Computed values

A Te_Ca⁰ center in Ca₂TeO₅ [C2/c, No. 15] (32-atom cell, from the pure elements) was studied in GGA-PBEsol, where its energy of formation equals 6.19 eV.
Within r²SCAN, a V_Cu⁰ center (site 2 of 3) in ZrCu₉Zn₂ [C2/m, No. 12] (36-atom cell, from the pure elements) is found to have an energy of formation of 1.06 eV.
Within SevenNet-0 (machine-learned potential), a Hfᵢ⁰ center in Hf₃ZrO₈ [P4̄2m, No. 111] (24-atom cell, from the pure elements) is found to have an energy of formation of 4.88 eV.
A V_K⁰ center in potassium hexafluoropalladate(IV) [P3̄m1, No. 164] (27-atom cell, from the pure elements) was studied in GGA-PBEsol, where its energy of formation equals 6.02 eV.
A Cᵢ⁰ center in Ca₂Pd₃AuSi₄ [P4̄m2, No. 115] (30-atom cell, from the pure elements) was studied in BEEF-vdW (remark: doubtful: it includes the strain energy of another functional's geometry), where its energy of formation equals 2.14 eV.
A V_Pd⁰ center (next to 4 Ag and 8 Pd) in Pd₆NiAg [P4/mmm, No. 123] (32-atom cell, from the pure elements) was studied in GGA-PBEsol, where its energy of formation equals 1.23 eV.
Within SOGGA, a neutral H interstitial in Na3Ca3AlSb4 [P63mc] (44-atom cell, from the pure elements) (remark: doubtful) is found to have an energy of formation of 0.94 eV.
A neutral N interstitial in PbC2N2S2 [C2/c] (28-atom cell, from the pure elements) was studied in HSE, where its energy of formation equals 2.19 eV.
A Pt_Te⁰ center (site 2 of 2) in Pt₂Se₃Te [P1, No. 1] (36-atom cell, from the pure elements) was studied in rVV10, where its energy of formation equals 0.93 eV.
Within OFR2, a Nb_W⁰ center in Nb₂WMo [P4/mmm, No. 123] (32-atom cell, from the pure elements) (remark: doubtful: it includes the strain energy of another functional's geometry) is found to have an energy of formation of 0.03 eV.
Within HSE, a neutral Sr vacancy in SrMg2Sn4 [P-1] (28-atom cell, from the pure elements) (remark: doubtful: it includes the strain energy of another functional's geometry) is found to have an energy of formation of 2.23 eV.
Within HSE, a neutral Au-on-As antisite in SrAu4As2 [P42/mnm] (28-atom cell, from the pure elements) (remark: doubtful: it includes the strain energy of another functional's geometry) is found to have an energy of formation of 0.19 eV.
A neutral O vacancy (site 1 of 4) in MgZn7O8 [C2] (32-atom cell, from the pure elements) was studied in GGA-PBEsol, where its energy of formation equals 3.75 eV.
A neutral Te vacancy (next to 2 Pb and 4 Sn) in PbSnSTe [P-1] (32-atom cell, from the pure elements) was studied in SOGGA (remark: doubtful: it includes the strain energy of another functional's geometry), where its energy of formation equals 2.14 eV.
Within r²SCAN, a neutral Pd-on-Zr antisite in Zr2PdSi2 [P4/mbm] (40-atom cell, from the pure elements) is found to have an energy of formation of 1.78 eV.
Within HSE, a Baᵢ⁰ center in cubic barium fluoride [Fm3̄m, No. 225] (24-atom cell, Ba-rich) is found to have an energy of formation of 3.80 eV.
Within r²SCAN, an Yᵢ⁰ center in Y₄AlS₃ [Cmmm, No. 65] (32-atom cell, from the pure elements) is found to have an energy of formation of 4.48 eV.
A Snᵢ⁰ center in KNaSn₂Cl₆ [R3, No. 146] (30-atom cell, from the pure elements) was studied in HSE (remark: doubtful: it includes the strain energy of another functional's geometry), where its energy of formation equals 1.74 eV.
A neutral Nb vacancy (site 4 of 5) in TaNb14Rh [P4/mmm] (32-atom cell, from the pure elements) was studied in MACE-MPA-0 (machine-learned potential), where its energy of formation equals 2.47 eV.
A S_Se⁰ center (site 3 of 4) in Pb₈SSe₇ [Pmmm, No. 47] (32-atom cell, from the pure elements) was studied in r²SCAN+rVV10, where its energy of formation equals -0.05 eV.
Within GGA-PBEsol, a Nᵢ⁰ center in InGa₆AlN₈ [P3m1, No. 156] (48-atom cell, from the pure elements) is found to have an energy of formation of 3.96 eV.
An Ir_Si⁰ center (site 2 of 2) in SrCaIr₂Si₂ [P4mm, No. 99] (24-atom cell, from the pure elements) was studied in LDA (remark: doubtful: it includes the strain energy of another functional's geometry), where its energy of formation equals 2.90 eV.
A V_S⁰ center in CsFeS₂O₈ [P3̄, No. 147] (36-atom cell, from the pure elements) was studied in HSE (remark: not the ground state), where its energy of formation equals 9.87 eV.
A neutral Mo vacancy in Ti3MoSi4 [Cmc21] (32-atom cell, from the pure elements) was studied in GGA-PBEsol, where its energy of formation equals 1.79 eV.
A V_Ge⁰ center (site 1 of 3) in Ge₅Se₆ [C2/m, No. 12] (33-atom cell, Ge-rich) was studied in PET-OMat-S (machine-learned potential), where its energy of formation equals 1.27 eV.
A Pd_Co⁰ center in CoPd₆Zn [P4/mmm, No. 123] (32-atom cell, from the pure elements) was studied in GGA-PBEsol, where its energy of formation equals -0.27 eV.
Within MACE-MPA-0 (machine-learned potential), a neutral Sb-on-In antisite (next to 1 As and 3 Sb) in In4P2AsSb [P3m1] (32-atom cell, from the pure elements) is found to have an energy of formation of 0.93 eV.
Within MACE-MPA-0 (machine-learned potential), a Nb_Al⁰ center in Ti₃Nb₂Al₂C₃ [R3̄m, No. 166] (40-atom cell, from the pure elements) is found to have an energy of formation of 1.32 eV.
A neutral Zr vacancy (site 5 of 5) in HfZr12Al3 [P4/mmm] (32-atom cell, from the pure elements) was studied in r²SCAN, where its energy of formation equals 2.31 eV.
Within HSE, a V_Cd⁰ center (site 1 of 2) in MgCd₂Zn₄S₇ [Cm, No. 8] (28-atom cell, from the pure elements) (remark: doubtful: it includes the strain energy of another functional's geometry) is found to have an energy of formation of 4.99 eV.
Within GGA-PBEsol, a neutral La vacancy in LaGaSe2 [Pmc21] (32-atom cell, from the pure elements) is found to have an energy of formation of 5.63 eV.
Within OFR2, a Zr_Al⁰ center in ZrTa₂Al₄ [I4/mmm, No. 139] (28-atom cell, from the pure elements) (remark: doubtful: it includes the strain energy of another functional's geometry) is found to have an energy of formation of 1.69 eV.